Relaxed structures from a DFT study of Ni(PF3)4 adsorbed on Ni/Si-terminated NiSi(111) precovered with 5.2 Cl per nm²

They can include metastable forms and reference structures, such as a clean host or a free molecule. Learned potentials proposed many of the starting structures, and made any amorphous part.

A slab (Cl8F12Ni57P4Si64), relaxed in rev-vdW-DF2 with the first 68 atoms held:
145
Lattice="12.7812 0 0 -2.3901 12.0786 0 0 0 32.5" pbc="T T F"
Si 12.391 1.375 6
Si 5.402 4.395 6
Si 11.195 7.415 6
Si 4.207 10.434 6
Ni 7.761 0.351 6.214
Ni 0.773 3.371 6.214
Ni 6.566 6.391 6.214
Ni -0.422 9.41 6.214
Si 2.795 2.331 6.349
Si 8.588 5.351 6.349
Si 1.6 8.37 6.349
Si 7.393 11.39 6.349
Si 8.068 2.721 6.425
Si 1.08 5.741 6.425
Si 6.873 8.76 6.425
Si -0.115 11.78 6.425
Ni 10.09 1.681 6.56
Ni 3.102 4.701 6.56
Ni 8.895 7.721 6.56
Ni 1.907 10.74 6.56
Si 5.46 0.657 6.774
Si 11.253 3.677 6.774
Si 4.265 6.697 6.774
Si 10.058 9.716 6.774
Ni 4.741 2.824 7.511
Ni 10.534 5.844 7.511
Ni 3.546 8.863 7.511
Ni 9.339 11.883 7.511
Ni 1.213 1.257 7.78
Ni 7.007 4.277 7.78
Ni 0.018 7.296 7.78
Ni 5.811 10.316 7.78
Si 7.483 0.404 8.517
Si 0.494 3.424 8.517
Si 6.288 6.443 8.517
Si -0.701 9.463 8.517
Ni 8.646 2.4 8.731
Ni 1.658 5.42 8.731
Ni 7.451 8.439 8.731
Ni 0.463 11.459 8.731
Si 10.668 1.36 8.866
Si 3.16 1.75 8.942
Si 3.68 4.379 8.866
Si 8.953 4.77 8.942
Si 9.473 7.399 8.866
Si 1.965 7.789 8.942
Si 2.485 10.419 8.866
Si 7.758 10.809 8.942
Ni 5.182 0.71 9.077
Ni 10.975 3.73 9.077
Ni 3.987 6.749 9.077
Ni 9.78 9.769 9.077
Si 6.345 2.706 9.291
Si -0.643 5.725 9.291
Si 5.15 8.745 9.291
Si -1.838 11.765 9.291
Ni -0.167 1.853 10.028
Ni 5.627 4.873 10.028
Ni -1.362 7.892 10.028
Ni 4.432 10.912 10.028
Ni 9.087 0.286 10.296
Ni 2.099 3.305 10.296
Ni 7.892 6.325 10.296
Ni 0.903 9.345 10.296
Si 8.368 2.453 11.033
Si 1.38 5.472 11.033
Si 7.173 8.492 11.033
Si 0.185 11.512 11.033
Ni 9.545 4.461 11.188
Ni 2.535 7.483 11.243
Ni 3.737 1.466 11.28
Ni 8.323 10.501 11.251
Si 5.768 0.388 11.424
Si 11.027 0.792 11.445
Si 11.547 3.388 11.428
Si 4.045 3.825 11.395
Si 4.564 6.424 11.427
Si 10.345 9.425 11.433
Ni -0.935 5.741 11.539
Si 9.839 6.829 11.451
Ni 4.857 8.761 11.538
Si 2.849 9.848 11.459
Ni -2.134 11.77 11.532
Ni 6.095 2.758 11.62
Si 1.425 1.714 11.764
Si 7.266 4.74 11.753
Si 0.249 7.748 11.766
Si 6.019 10.78 11.767
Ni 7.692 0.923 12.645
Ni 0.627 3.939 12.716
Ni 6.444 6.919 12.735
Ni -0.553 9.971 12.716
Ni 2.97 5.365 12.831
Ni 8.758 8.363 12.849
Ni 1.744 11.396 12.819
Ni 9.948 2.345 12.852
Si 9.293 4.427 13.547
Ni 11.551 0.403 13.624
Si 3.319 1.34 13.645
Ni 4.458 3.401 13.567
Si 2.207 7.416 13.637
Si 7.979 10.404 13.629
Ni 10.37 6.487 13.65
Ni 3.375 9.493 13.663
Si 5.443 8.585 13.85
Si -1.557 11.619 13.847
Ni 1.03 1.727 13.941
Ni 6.885 4.551 13.901
Si -0.364 5.588 13.866
Ni -0.116 7.775 13.94
Ni 5.663 10.78 13.945
Si 3.665 11.852 13.989
Si 6.246 2.188 14.074
Si 4.872 5.672 14.086
Si 10.619 8.769 14.142
Si 11.78 2.719 14.152
Si 9.377 0.588 14.254
Si 2.323 3.65 14.276
Si 8.152 6.573 14.273
Si 1.182 9.681 14.28
Cl 7.052 3.219 15.858
Cl 11.431 3.313 16.148
Cl 4.59 6.246 16.096
Cl 10.314 9.441 16.123
Cl 9.147 0.625 16.334
Cl 2.086 3.914 16.322
Cl 7.987 6.859 16.32
Cl 0.977 10.049 16.326
F 4.598 1.07 16.809
F 4.347 10.28 17.004
P 4.58 1.112 18.395
F 3.05 0.781 18.594
F 4.494 2.678 18.564
P 4.255 10.377 18.579
F 3.443 9.047 18.831
F 5.694 9.823 18.912
F 7.843 2.642 19.041
Ni 6.012 0.068 19.51
F 9.12 0.745 19.72
P 7.658 1.316 19.878
F 7.822 1.945 21.317
F 1.441 10.744 21.346
P 2.75 11.623 21.343
F 4.649 0.685 22.316
F 3.588 10.786 22.385

A slab (Cl8F12Ni57P4Si64), relaxed in rev-vdW-DF2 with the first 68 atoms held:
145
Lattice="12.7812 0 0 -2.3901 12.0786 0 0 0 32.5" pbc="T T F"
Si 12.391 1.375 6
Si 5.402 4.395 6
Si 11.195 7.415 6
Si 4.207 10.434 6
Ni 7.761 0.351 6.214
Ni 0.773 3.371 6.214
Ni 6.566 6.391 6.214
Ni -0.422 9.41 6.214
Si 2.795 2.331 6.349
Si 8.588 5.351 6.349
Si 1.6 8.37 6.349
Si 7.393 11.39 6.349
Si 8.068 2.721 6.425
Si 1.08 5.741 6.425
Si 6.873 8.76 6.425
Si -0.115 11.78 6.425
Ni 10.09 1.681 6.56
Ni 3.102 4.701 6.56
Ni 8.895 7.721 6.56
Ni 1.907 10.74 6.56
Si 5.46 0.657 6.774
Si 11.253 3.677 6.774
Si 4.265 6.697 6.774
Si 10.058 9.716 6.774
Ni 4.741 2.824 7.511
Ni 10.534 5.844 7.511
Ni 3.546 8.863 7.511
Ni 9.339 11.883 7.511
Ni 1.213 1.257 7.78
Ni 7.007 4.277 7.78
Ni 0.018 7.296 7.78
Ni 5.811 10.316 7.78
Si 7.483 0.404 8.517
Si 0.494 3.424 8.517
Si 6.288 6.443 8.517
Si -0.701 9.463 8.517
Ni 8.646 2.4 8.731
Ni 1.658 5.42 8.731
Ni 7.451 8.439 8.731
Ni 0.463 11.459 8.731
Si 10.668 1.36 8.866
Si 3.16 1.75 8.942
Si 3.68 4.379 8.866
Si 8.953 4.77 8.942
Si 9.473 7.399 8.866
Si 1.965 7.789 8.942
Si 2.485 10.419 8.866
Si 7.758 10.809 8.942
Ni 5.182 0.71 9.077
Ni 10.975 3.73 9.077
Ni 3.987 6.749 9.077
Ni 9.78 9.769 9.077
Si 6.345 2.706 9.291
Si -0.643 5.725 9.291
Si 5.15 8.745 9.291
Si -1.838 11.765 9.291
Ni -0.167 1.853 10.028
Ni 5.627 4.873 10.028
Ni -1.362 7.892 10.028
Ni 4.432 10.912 10.028
Ni 9.087 0.286 10.296
Ni 2.099 3.305 10.296
Ni 7.892 6.325 10.296
Ni 0.903 9.345 10.296
Si 8.368 2.453 11.033
Si 1.38 5.472 11.033
Si 7.173 8.492 11.033
Si 0.185 11.512 11.033
Ni 3.731 1.448 11.238
Ni 9.524 4.467 11.241
Ni 2.534 7.488 11.246
Ni 8.327 10.507 11.243
Si 5.756 0.372 11.428
Si 11.031 0.795 11.448
Si 11.548 3.392 11.431
Si 4.043 3.814 11.444
Si 4.557 6.412 11.43
Si 9.836 6.832 11.449
Si 10.35 9.43 11.429
Si 2.849 9.851 11.448
Ni 6.055 2.713 11.531
Ni -0.934 5.734 11.534
Ni 4.858 8.755 11.537
Ni -2.132 11.773 11.532
Si 1.438 1.707 11.76
Si 7.233 4.727 11.761
Si 0.244 7.746 11.764
Si 6.038 10.766 11.763
Ni 7.641 0.91 12.711
Ni 0.649 3.931 12.719
Ni 6.44 6.95 12.717
Ni -0.549 9.971 12.708
Ni 9.959 2.347 12.844
Ni 2.968 5.364 12.847
Ni 8.764 8.386 12.844
Ni 1.776 11.404 12.831
Ni 11.556 0.414 13.633
Si 3.386 1.36 13.617
Ni 4.579 3.425 13.619
Si 9.188 4.392 13.627
Ni 10.368 6.457 13.635
Si 2.194 7.413 13.635
Ni 3.369 9.475 13.641
Si 7.987 10.427 13.628
Si 6.657 2.572 13.843
Si -0.338 5.596 13.847
Si -1.548 11.621 13.848
Ni 1.073 1.724 13.933
Ni 6.875 4.751 13.936
Ni -0.119 7.779 13.94
Si 5.439 8.603 13.854
Ni 5.673 10.786 13.937
Si 11.815 2.716 14.131
Si 4.829 5.723 14.118
Si 10.618 8.756 14.138
Si 3.634 11.777 14.12
Si 9.373 0.614 14.278
Si 2.397 3.619 14.269
Si 8.181 6.659 14.279
Si 1.179 9.695 14.28
Cl 5.707 0.432 16.077
Cl 11.508 3.389 16.11
Cl 4.521 6.325 16.119
Cl 10.303 9.403 16.122
Cl 9.138 0.853 16.327
Cl 2.181 3.765 16.328
Cl 7.931 6.902 16.327
Cl 0.899 10.099 16.303
F 1.223 6.885 16.931
F 4.126 9.36 17.181
P 1.206 6.987 18.511
F -0.136 7.803 18.66
P 3.878 9.25 18.737
F 0.619 5.551 18.808
F 3.275 10.69 18.971
F 3.926 4.607 19.165
F 5.355 9.55 19.206
F 5.73 6.164 19.306
Ni 2.896 7.603 19.588
P 4.243 6.01 19.814
F 4.566 5.503 21.275
P 2.237 8.194 21.487
F 1.169 9.348 21.606
F 1.532 7.137 22.423
F 3.285 8.749 22.528

A slab (Cl8F12Ni57P4Si64), relaxed in rev-vdW-DF2 with the first 68 atoms held:
145
Lattice="12.7812 0 0 -2.3901 12.0786 0 0 0 32.5" pbc="T T F"
Si 12.391 1.375 6
Si 5.402 4.395 6
Si 11.195 7.415 6
Si 4.207 10.434 6
Ni 7.761 0.351 6.214
Ni 0.773 3.371 6.214
Ni 6.566 6.391 6.214
Ni -0.422 9.41 6.214
Si 2.795 2.331 6.349
Si 8.588 5.351 6.349
Si 1.6 8.37 6.349
Si 7.393 11.39 6.349
Si 8.068 2.721 6.425
Si 1.08 5.741 6.425
Si 6.873 8.76 6.425
Si -0.115 11.78 6.425
Ni 10.09 1.681 6.56
Ni 3.102 4.701 6.56
Ni 8.895 7.721 6.56
Ni 1.907 10.74 6.56
Si 5.46 0.657 6.774
Si 11.253 3.677 6.774
Si 4.265 6.697 6.774
Si 10.058 9.716 6.774
Ni 4.741 2.824 7.511
Ni 10.534 5.844 7.511
Ni 3.546 8.863 7.511
Ni 9.339 11.883 7.511
Ni 1.213 1.257 7.78
Ni 7.007 4.277 7.78
Ni 0.018 7.296 7.78
Ni 5.811 10.316 7.78
Si 7.483 0.404 8.517
Si 0.494 3.424 8.517
Si 6.288 6.443 8.517
Si -0.701 9.463 8.517
Ni 8.646 2.4 8.731
Ni 1.658 5.42 8.731
Ni 7.451 8.439 8.731
Ni 0.463 11.459 8.731
Si 10.668 1.36 8.866
Si 3.16 1.75 8.942
Si 3.68 4.379 8.866
Si 8.953 4.77 8.942
Si 9.473 7.399 8.866
Si 1.965 7.789 8.942
Si 2.485 10.419 8.866
Si 7.758 10.809 8.942
Ni 5.182 0.71 9.077
Ni 10.975 3.73 9.077
Ni 3.987 6.749 9.077
Ni 9.78 9.769 9.077
Si 6.345 2.706 9.291
Si -0.643 5.725 9.291
Si 5.15 8.745 9.291
Si -1.838 11.765 9.291
Ni -0.167 1.853 10.028
Ni 5.627 4.873 10.028
Ni -1.362 7.892 10.028
Ni 4.432 10.912 10.028
Ni 9.087 0.286 10.296
Ni 2.099 3.305 10.296
Ni 7.892 6.325 10.296
Ni 0.903 9.345 10.296
Si 8.368 2.453 11.033
Si 1.38 5.472 11.033
Si 7.173 8.492 11.033
Si 0.185 11.512 11.033
Ni 9.544 4.462 11.188
Ni 2.536 7.482 11.241
Ni 3.738 1.466 11.282
Ni 8.322 10.501 11.253
Si 5.769 0.387 11.427
Si 11.027 0.792 11.443
Si 11.545 3.388 11.426
Si 4.046 3.825 11.393
Si 4.566 6.425 11.426
Si 10.345 9.425 11.434
Ni -0.935 5.742 11.538
Si 9.838 6.83 11.451
Ni 4.858 8.761 11.538
Si 2.85 9.847 11.46
Ni -2.136 11.769 11.529
Ni 6.095 2.756 11.622
Si 1.426 1.713 11.761
Si 7.266 4.74 11.754
Si 0.25 7.747 11.767
Si 6.017 10.782 11.772
Ni 7.688 0.923 12.651
Ni 0.625 3.939 12.711
Ni 6.447 6.919 12.735
Ni -0.55 9.97 12.713
Ni 9.947 2.345 12.849
Ni 2.971 5.365 12.826
Ni 1.747 11.395 12.815
Ni 8.76 8.364 12.852
Si 9.294 4.426 13.547
Ni 11.55 0.403 13.621
Si 3.317 1.336 13.647
Ni 4.457 3.397 13.566
Ni 10.373 6.487 13.649
Si 2.209 7.418 13.636
Si 7.98 10.405 13.631
Ni 3.38 9.493 13.664
Si 5.45 8.587 13.848
Si -1.561 11.617 13.839
Ni 1.029 1.727 13.937
Ni 6.886 4.544 13.902
Si -0.359 5.592 13.864
Ni -0.112 7.778 13.942
Ni 5.663 10.781 13.953
Si 3.663 11.848 14.005
Si 6.24 2.183 14.086
Si 11.78 2.718 14.147
Si 4.875 5.669 14.079
Si 10.623 8.77 14.145
Si 9.377 0.592 14.256
Si 2.319 3.651 14.265
Si 8.155 6.57 14.272
Si 1.186 9.686 14.282
Cl 7.035 3.215 15.869
Cl 11.427 3.326 16.14
Cl 4.601 6.249 16.086
Cl 10.338 9.437 16.13
Cl 9.13 0.619 16.327
Cl 2.084 3.973 16.305
Cl 8.001 6.852 16.32
Cl 1.031 10.112 16.315
F 0.723 0.724 17.115
F 2.827 1.159 18.153
P 1.34 0.83 18.568
F -0.058 4.885 18.85
F -0.867 11.362 18.833
F 10.147 2.57 19.166
F 10.585 0.23 19.324
F 2.198 4.515 19.537
P 0.745 4.008 19.886
P 11.095 1.585 19.954
Ni 0.372 1.952 20.048
F 0.502 4.906 21.163
F 10.272 1.523 21.3
P 1.089 1.311 21.909
F 2.622 1.474 22.244
F -1.457 11.873 22.313
F 0.502 1.956 23.223

A slab (Cl8F12Ni57P4Si64), relaxed in rev-vdW-DF2 with the first 68 atoms held:
145
Lattice="12.7812 0 0 -2.3901 12.0786 0 0 0 32.5" pbc="T T F"
Si 12.391 1.375 6
Si 5.402 4.395 6
Si 11.195 7.415 6
Si 4.207 10.434 6
Ni 7.761 0.351 6.214
Ni 0.773 3.371 6.214
Ni 6.566 6.391 6.214
Ni -0.422 9.41 6.214
Si 2.795 2.331 6.349
Si 8.588 5.351 6.349
Si 1.6 8.37 6.349
Si 7.393 11.39 6.349
Si 8.068 2.721 6.425
Si 1.08 5.741 6.425
Si 6.873 8.76 6.425
Si -0.115 11.78 6.425
Ni 10.09 1.681 6.56
Ni 3.102 4.701 6.56
Ni 8.895 7.721 6.56
Ni 1.907 10.74 6.56
Si 5.46 0.657 6.774
Si 11.253 3.677 6.774
Si 4.265 6.697 6.774
Si 10.058 9.716 6.774
Ni 4.741 2.824 7.511
Ni 10.534 5.844 7.511
Ni 3.546 8.863 7.511
Ni 9.339 11.883 7.511
Ni 1.213 1.257 7.78
Ni 7.007 4.277 7.78
Ni 0.018 7.296 7.78
Ni 5.811 10.316 7.78
Si 7.483 0.404 8.517
Si 0.494 3.424 8.517
Si 6.288 6.443 8.517
Si -0.701 9.463 8.517
Ni 8.646 2.4 8.731
Ni 1.658 5.42 8.731
Ni 7.451 8.439 8.731
Ni 0.463 11.459 8.731
Si 10.668 1.36 8.866
Si 3.16 1.75 8.942
Si 3.68 4.379 8.866
Si 8.953 4.77 8.942
Si 9.473 7.399 8.866
Si 1.965 7.789 8.942
Si 2.485 10.419 8.866
Si 7.758 10.809 8.942
Ni 5.182 0.71 9.077
Ni 10.975 3.73 9.077
Ni 3.987 6.749 9.077
Ni 9.78 9.769 9.077
Si 6.345 2.706 9.291
Si -0.643 5.725 9.291
Si 5.15 8.745 9.291
Si -1.838 11.765 9.291
Ni -0.167 1.853 10.028
Ni 5.627 4.873 10.028
Ni -1.362 7.892 10.028
Ni 4.432 10.912 10.028
Ni 9.087 0.286 10.296
Ni 2.099 3.305 10.296
Ni 7.892 6.325 10.296
Ni 0.903 9.345 10.296
Si 8.368 2.453 11.033
Si 1.38 5.472 11.033
Si 7.173 8.492 11.033
Si 0.185 11.512 11.033
Ni 3.729 1.449 11.242
Ni 9.523 4.468 11.24
Ni 2.537 7.486 11.242
Ni 8.326 10.508 11.248
Si 5.751 0.37 11.428
Si 11.032 0.793 11.449
Si 11.549 3.392 11.428
Si 4.043 3.814 11.445
Si 4.561 6.412 11.431
Si 9.836 6.834 11.447
Si 10.348 9.431 11.429
Si 2.85 9.851 11.448
Ni 6.052 2.714 11.531
Ni -0.933 5.734 11.532
Ni 4.86 8.754 11.536
Ni -2.131 11.774 11.536
Si 1.439 1.707 11.763
Si 7.231 4.727 11.762
Si 0.247 7.745 11.76
Si 6.037 10.766 11.765
Ni 7.633 0.912 12.705
Ni 0.651 3.928 12.713
Ni 6.441 6.951 12.722
Ni -0.549 9.968 12.712
Ni 9.96 2.346 12.835
Ni 2.972 5.365 12.843
Ni 8.761 8.386 12.85
Ni 1.774 11.403 12.838
Ni 11.55 0.413 13.641
Si 3.385 1.363 13.626
Ni 4.569 3.428 13.627
Si 9.185 4.384 13.621
Ni 10.37 6.449 13.625
Si 2.201 7.41 13.628
Ni 3.376 9.476 13.635
Si 7.983 10.43 13.638
Si 6.64 2.565 13.845
Si -0.34 5.584 13.848
Ni 1.073 1.725 13.937
Ni 6.87 4.745 13.935
Ni -0.113 7.765 13.933
Si 5.449 8.612 13.854
Ni 5.67 10.795 13.94
Si -1.549 11.621 13.852
Si 11.814 2.715 14.129
Si 4.827 5.728 14.131
Si 10.626 8.747 14.123
Si 3.627 11.774 14.133
Si 9.359 0.63 14.274
Si 2.387 3.631 14.276
Si 8.188 6.643 14.273
Si 1.188 9.677 14.273
Cl 5.687 0.388 16.106
Cl 11.512 3.392 16.107
Cl 4.521 6.372 16.118
Cl 10.348 9.366 16.118
Cl 9.074 1.025 16.298
Cl 2.155 3.868 16.325
Cl 7.967 6.815 16.33
Cl 0.937 9.94 16.315
F 7.24 9.945 17.061
F 4.139 9.449 17.369
F 8.63 11.313 18.443
P 7.472 10.253 18.596
F 8.371 8.999 18.937
P 4.139 9.731 18.923
F 2.721 10.413 19.038
F 6.704 1.328 19.179
F 3.723 8.284 19.402
F 9.032 1.642 19.58
Ni 5.804 10.654 19.793
P 7.88 0.639 19.976
F 7.553 1.234 21.402
P 6.104 9.832 21.697
F 6.455 8.299 21.82
F 7.251 10.399 22.621
F 4.929 9.879 22.75

A slab (Cl8F12Ni57P4Si64), relaxed in rev-vdW-DF2 with the first 68 atoms held:
145
Lattice="12.7812 0 0 -2.3901 12.0786 0 0 0 32.5" pbc="T T F"
Si 12.391 1.375 6
Si 5.402 4.395 6
Si 11.196 7.415 6
Si 4.207 10.434 6
Ni 7.761 0.351 6.214
Ni 0.773 3.371 6.214
Ni 6.566 6.391 6.214
Ni -0.422 9.41 6.214
Si 2.795 2.331 6.349
Si 8.588 5.351 6.349
Si 1.6 8.37 6.349
Si 7.393 11.39 6.349
Si 8.068 2.721 6.425
Si 1.08 5.741 6.425
Si 6.873 8.76 6.425
Si -0.115 11.78 6.425
Ni 10.09 1.681 6.56
Ni 3.102 4.701 6.56
Ni 8.895 7.72 6.56
Ni 1.907 10.74 6.56
Si 5.46 0.657 6.774
Si 11.253 3.677 6.774
Si 4.265 6.697 6.774
Si 10.058 9.716 6.774
Ni 4.741 2.824 7.511
Ni 10.534 5.844 7.511
Ni 3.546 8.863 7.511
Ni 9.339 11.883 7.511
Ni 1.213 1.257 7.78
Ni 7.006 4.277 7.78
Ni 0.018 7.296 7.78
Ni 5.811 10.316 7.78
Si 7.483 0.404 8.517
Si 0.494 3.424 8.517
Si 6.288 6.444 8.517
Si -0.7 9.463 8.517
Ni 8.646 2.4 8.731
Ni 1.658 5.42 8.731
Ni 7.451 8.439 8.731
Ni 0.463 11.459 8.731
Si 10.668 1.36 8.866
Si 3.16 1.75 8.942
Si 3.68 4.38 8.866
Si 8.953 4.77 8.942
Si 9.473 7.399 8.866
Si 1.965 7.789 8.942
Si 2.485 10.419 8.866
Si 7.758 10.809 8.942
Ni 5.182 0.71 9.077
Ni 10.975 3.73 9.077
Ni 3.987 6.749 9.077
Ni 9.78 9.769 9.077
Si 6.345 2.706 9.291
Si -0.643 5.725 9.291
Si 5.15 8.745 9.291
Si -1.838 11.765 9.291
Ni -0.166 1.853 10.028
Ni 5.627 4.873 10.028
Ni -1.362 7.892 10.028
Ni 4.432 10.912 10.028
Ni 9.087 0.286 10.296
Ni 2.099 3.306 10.296
Ni 7.892 6.325 10.296
Ni 0.904 9.345 10.296
Si 8.368 2.453 11.033
Si 1.38 5.472 11.033
Si 7.173 8.492 11.033
Si 0.185 11.512 11.033
Ni 3.73 1.449 11.241
Ni 9.523 4.468 11.242
Ni 2.535 7.487 11.244
Ni 8.328 10.507 11.242
Si 5.753 0.373 11.428
Si 11.032 0.794 11.447
Si 11.548 3.393 11.43
Si 4.044 3.814 11.446
Si 4.558 6.411 11.43
Si 9.837 6.833 11.449
Si 10.351 9.431 11.429
Si 2.849 9.852 11.447
Ni 6.054 2.715 11.533
Ni -0.934 5.735 11.535
Ni 4.859 8.754 11.534
Ni -2.13 11.773 11.533
Si 1.438 1.708 11.762
Si 7.233 4.727 11.762
Si 0.244 7.747 11.763
Si 6.038 10.765 11.762
Ni 7.637 0.911 12.712
Ni 0.649 3.932 12.717
Ni 6.442 6.95 12.715
Ni -0.548 9.971 12.712
Ni 9.959 2.347 12.84
Ni 2.97 5.365 12.843
Ni 8.763 8.386 12.842
Ni 1.774 11.405 12.837
Ni 11.56 0.415 13.631
Si 3.386 1.367 13.625
Ni 4.573 3.43 13.628
Si 9.185 4.391 13.627
Ni 10.365 6.456 13.635
Si 2.194 7.408 13.63
Ni 3.376 9.473 13.634
Si 7.987 10.427 13.627
Si 6.649 2.57 13.847
Si -1.539 11.627 13.848
Ni 1.074 1.73 13.937
Ni 6.872 4.751 13.937
Si -0.344 5.59 13.85
Ni -0.12 7.772 13.937
Si 5.447 8.605 13.85
Ni 5.673 10.788 13.937
Si 11.814 2.716 14.13
Si 4.829 5.729 14.126
Si 10.619 8.756 14.132
Si 3.632 11.773 14.121
Si 9.374 0.616 14.27
Si 2.389 3.633 14.277
Si 8.179 6.659 14.279
Si 1.19 9.679 14.271
Cl 5.689 0.394 16.091
Cl 11.498 3.38 16.11
Cl 4.515 6.376 16.109
Cl 10.299 9.424 16.11
Cl 9.14 0.872 16.315
Cl 2.154 3.866 16.326
Cl 7.932 6.915 16.325
Cl 0.932 9.95 16.314
F 5.164 9.959 17.358
F 3.384 8.598 18.183
P 4.479 9.592 18.735
F 3.798 0.522 18.788
F 7.052 1.835 18.866
F 5.534 8.514 19.208
F 8.975 0.612 19.574
F 0.823 10.418 19.555
P 7.439 0.729 19.923
P 1.867 11.557 19.879
Ni 3.893 11.071 20.1
F 3.508 0.116 21.115
F 7.574 1.671 21.183
P 4.164 10.295 22.027
F 3.392 8.983 22.445
F 5.608 9.858 22.487
F 3.788 11.183 23.274
